Calculated properties

With PET-MAD, we obtain for the (103) surface of DyPd2P2 (space group I4/mmm) an adsorption energy of intact CH$_{4}$ from a machine-learned potential, with geometries optimized by the same potential of -0.34 eV. With PET-MAD, we obtain for the (100) surface of ZrMnAl (space group Amm2) an adsorption energy of intact CH$_{4}$ from a machine-learned potential, with geometries optimized by the same potential of -0.19 eV. Calculations on the (111) surface of CoPt3 (space group Pm-3m) with PET-MAD yield an adsorption energy of intact CH$_{4}$ from a machine-learned potential, with geometries optimized by the same potential of -0.14 eV.